Computed values

When the etch reaction in which H3PO4 in water breaks the Zn-O bond of Zn(OH)(H2O)2-OIn(OH)2(H2O) (a cluster mimicking IGZO, ITO or another oxide of In, Ga, Zn or Sn) (3 extra explicit H2O, [etchant] = 1 M, incoming ligand coordinates to the metal first) is calculated with B3LYP-D4/C-PCM (remark: this method missed its lab check; a lower path may exist; the metal has fewer neighbors than in many solids, so may react far more easily than its film; the metal may hold too few waters; ωB97M-V's barriers on metals are below measured ones; forms with a further bridge, which can be much lower, were left out), the Gibbs energy rise at 25 °C (between the two points that set ωB97M-V's barrier) is 41.5 kJ/mol.
When Si–F bond cleavage in Si(OH)3-F by OH⁻ in aqueous solution (1 extra explicit H2O, etchant concentration 1 mol/L, stepwise via adduct) is calculated with B3LYP-D4/C-PCM (remark: this method missed its lab check; with so few waters the barrier may be far off), the Gibbs energy rise at 25 °C (between the two points that set ωB97M-V's barrier) is 56.3 kJ/mol.
When HF2⁻-induced rupture of the Ge–Ge bond in the model germanium cluster Ge(GeH3)3-GeH3 in water with NH4⁺ present (reactants plus 3 explicit H2O, preformed etchant complex conc. 1 M, direct non-adduct route) is calculated with B3LYP-D4/C-PCM (remark: this method missed its lab check; ωB97M-V's barriers for Ge and SiGe are far above those from measured etch rates), the Gibbs energy rise at 25 °C (between the two points that set ωB97M-V's barrier) is 181.5 kJ/mol.
When Si–Si bond cleavage by water in the Si cluster model SiH(SiH3)2-SiH3 in the aqueous phase (1 further explicit water, in pure water, direct path with no adduct) is calculated with B3LYP-D4/C-PCM (remark: this method missed its lab check; a structure keeps a stray imaginary mode), the Gibbs energy rise at 25 °C (between the two points that set ωB97M-V's barrier) is 174.9 kJ/mol.
We ran B3LYP-D4/C-PCM on the aqueous cleavage of the Ge-Si bond of Ge(SiH3)(OH)2-SiH3 (a cluster model of SiGe) by HF (2 further explicit waters, etchant at 1 mol/L, direct path with no adduct) (remark: this method missed its lab check; ωB97M-V's barriers for Ge and SiGe are far above those from measured etch rates) and found that its Gibbs energy rise at 25 °C (between the two points that set ωB97M-V's barrier) is 173.8 kJ/mol.
We ran B3LYP-D4/C-PCM on the aqueous cleavage of the Si-Ge bond of Si(OH)-Ge at a corner of a ten-atom cage cut from silicon and capped with H, as on a (111) face, with Si elsewhere (a cluster model of SiGe) by HF2⁻ (3 additional explicit H₂O, etchant at 1 mol L⁻¹, associative reaction path) (remark: this method missed its lab check; rough, as its top isn't a saddle; ωB97M-V's barriers for Ge and SiGe are far above those from measured etch rates) and found that its Gibbs energy rise at 25 °C (between the two points that set ωB97M-V's barrier) is 73.5 kJ/mol.
When the aqueous cleavage of the Ge-Si bond of Ge(OH)3-SiH3 (a cluster model of SiGe) by acid hydrolysis with H3O⁺ (3 further explicit waters, etchant at 1 mol/L, dissociative path) is calculated with B3LYP-D4/C-PCM (remark: this method missed its lab check; probably too high, as the hydronium must stay beside the bond; ωB97M-V's barriers for Ge and SiGe are far above those from measured etch rates), the Gibbs energy rise at 25 °C (between the two points that set ωB97M-V's barrier) is 228.0 kJ/mol.
When the Ge-Ge bond-breaking step in germanium etching by aqueous F⁻ (cluster model Ge(GeH3)(OH)2-GeH3) (no additional explicit waters, 1 M etchant, associative pathway) is calculated with B3LYP-D4/C-PCM (remark: this method missed its lab check; with so few waters the barrier may be far off; ωB97M-V's barriers for Ge and SiGe are far above those from measured etch rates), the Gibbs energy rise at 25 °C (between the two points that set ωB97M-V's barrier) is 72.3 kJ/mol.
When the aqueous cleavage of the Si-O bond of Si(OH)3-OC2H5 (a cluster model of deposited SiO2) by HF with H3O⁺ (3 additional explicit water molecules, 1 M preassociated etchant, associative pathway) is calculated with B3LYP-D4/C-PCM (remark: this method missed its lab check), the Gibbs energy rise at 25 °C (between the two points that set ωB97M-V's barrier) is 62.4 kJ/mol.
When the aqueous-phase attack of the H2F3⁻ ion that cleaves the Si–N bond of Si(NH2)(OH)2-NHSiH3 (a cluster representing silicon nitride) (3 additional explicit H₂O, etchant at 1 mol L⁻¹, associative reaction path) is calculated with B3LYP-D4/C-PCM (remark: this method missed its lab check; probably overstates the barrier, as another protonated group would leave first; ωB97M-V's Si-N barriers are far below those from measured etch rates), the Gibbs energy rise at 25 °C (between the two points that set ωB97M-V's barrier) is 25.6 kJ/mol.
When H2O2-mediated In-N cleavage of cluster InCl2(H2O)-NHIn(OH)2(H2O) (modelling InN) in aqueous solution, O-O bond kept (3 extra explicit H2O, [etchant] = 1 M, incoming ligand coordinates to the metal first) is calculated with B3LYP-D4/C-PCM (remark: this method missed its lab check; the metal has fewer neighbors than in many solids, so may react far more easily than its film; the metal may hold too few waters; ωB97M-V's barriers on metals are below measured ones; forms with a further bridge, which can be much lower, were left out), the Gibbs energy rise at 25 °C (between the two points that set ωB97M-V's barrier) is 62.3 kJ/mol.
When aqueous Si-Ge scission with HF2⁻ as the etching species (Si(GeH3)(OH)2-GeH3 cluster for SiGe) (2 additional explicit H₂O, etchant at 1 mol L⁻¹, associative reaction path) is calculated with B3LYP-D4/C-PCM (remark: this method missed its lab check; ωB97M-V's barriers for Ge and SiGe are far above those from measured etch rates), the Gibbs energy rise at 25 °C (between the two points that set ωB97M-V's barrier) is 53.4 kJ/mol.
When the aqueous cleavage of the Si-O bond of Si(OH)3-OB(OH)2 (a cluster model of borosilicate glass) by H2PO4⁻ (3 further explicit waters, etchant at 1 mol/L, associative path) is calculated with B3LYP-D4/C-PCM (remark: this method missed its lab check), the Gibbs energy rise at 25 °C (between the two points that set ωB97M-V's barrier) is 49.0 kJ/mol.
We ran B3LYP-D4/C-PCM on the oxidation of the Si-Si bond in the silicon cluster model Si(SiH3)2(OH)-SiH3 by H2O2 in aqueous solution (4 additional explicit water molecules, 1 M etchant, stepwise oxidation) (remark: this method missed its lab check) and found that its Gibbs energy rise at 25 °C (between the two points that set ωB97M-V's barrier) is 91.0 kJ/mol.
We ran B3LYP-D4/C-PCM on the aqueous-phase HF attack that cleaves the Y–O bond of the Y-silicate model cluster Y(OH)2(H2O)-OSi(OH)3 (3 extra explicit H2O, [etchant] = 1 M, incoming ligand coordinates to the metal first) (remark: this method missed its lab check; the metal has fewer neighbors than in many solids, so may react far more easily than its film; the metal may hold too few waters; ωB97M-V's barriers on metals are below measured ones; forms with a further bridge, which can be much lower, were left out) and found that its Gibbs energy rise at 25 °C (between the two points that set ωB97M-V's barrier) is 35.2 kJ/mol.
We ran B3LYP-D4/C-PCM on the aqueous cleavage of the Si-P bond of SiH2(OH)-PH2 (a cluster model of phosphorus-doped silicon) by OH⁻ with N(CH3)4⁺ (3 further explicit waters, etchant at 1 mol/L, its parts already together, associative path) (remark: this method missed its lab check) and found that its Gibbs energy rise at 25 °C (between the two points that set ωB97M-V's barrier) is 65.9 kJ/mol.
When the aqueous cleavage of the Si-O bond of SiF3-OZr(OH)3 (a cluster model of a silicate of Zr) by HF (3 further explicit waters, etchant at 1 mol/L, associative path) is calculated with B3LYP-D4/C-PCM (remark: this method missed its lab check; the metal has fewer neighbors than in many solids, so may react far more easily than its film; the metal may hold too few waters; forms with a further bridge, which can be much lower, were left out), the Gibbs energy rise at 25 °C (between the two points that set ωB97M-V's barrier) is 41.7 kJ/mol.
When the aqueous cleavage of the Ge-Ge bond of Ge(GeH3)3-GeH3 (a cluster model of germanium) by OH⁻ with N(CH3)4⁺ (3 further explicit waters, etchant at 1 mol/L, its parts already together, direct path with no adduct) is calculated with B3LYP-D4/C-PCM (remark: this method missed its lab check; ωB97M-V's barriers for Ge and SiGe are far above those from measured etch rates), the Gibbs energy rise at 25 °C (between the two points that set ωB97M-V's barrier) is 112.4 kJ/mol.